Calculated properties

| crystal | symmetry | system | functional | remark | result |
|---|---|---|---|---|---|
| zinc telluride (ZnTe) | F-43m, No. 216 | extrinsic stacking fault (ESF) on (111) | PBEsol on r²SCAN geometries | - | electron potential-energy step across the fault, towards the cation face -0.021 eV |
| amorphous InGaZnO4 (cooled at 3 K/ps) | - | In atom (bonded to 6 O; to 5 O without the defect; 2.55 Å from the defect) at interstitial H (charge -1; as a hydroxyl; nearest metals Zn at 2.3 Å, Zn at 2.5 Å, In at 2.6 Å, In at 2.6 Å and Ga at 3.0 Å) | DFT (r2SCAN) | such values missed their lab check, which had only other elements; a learned potential made the glass; it may ionize in a larger cell; metals trap two of the electrons, and in HSE06 such forms are almost never as stable as charge +1 | QCC C_Q for In-115 -178 MHz; EFG asymmetry parameter η 0.54 |
| aqueous cleavage of the Si-Si bond of SiF-Si across the dimer of a nine-atom cage cut from Si(100) and capped with H (a cluster model of silicon) by HF | - | microsolvated by 3 extra waters, 1 mol/L etchant, associative route | ωB97M-V/SMD//B3LYP-D4 | this method missed its lab check | electronic complexation energy (reactant complex minus separated reactants) -22.1 kJ/mol; electronic energy of the first transition state (Si–F bond formation with hydrogen transfer) with respect to the isolated reactants -2.9 kJ/mol; electronic energy of INT1 (adduct) relative to the isolated reactants -9.8 kJ/mol; TS2 electronic energy referenced to the free reactants (Si-Si bond-breaking step) 12.7 kJ/mol; relative electronic energy of the second intermediate (bond cleaved, new group at the center, separated reactants set to zero) 8.5 kJ/mol; ΔE(TS3, H transfer) relative to isolated reactants 16.6 kJ/mol |
| monoclinic HfO2 | P21/c | Si on Hf's site next to Sn on Hf's site, charge 0 | DFT (r2SCAN) | such values missed their lab check, which had only other elements | initial-state Hf 4f core-level binding energy shift relative to the pristine crystal for an atom 3.1 Å from the defect center 0.18 eV; initial-state Hf 4f core-level binding energy shift relative to the pristine crystal for an atom 4.1 Å from the defect center -0.04 eV; initial-state Hf 4f core-level binding energy shift relative to the pristine crystal for an atom 5.2 Å from the defect center 0.42 eV |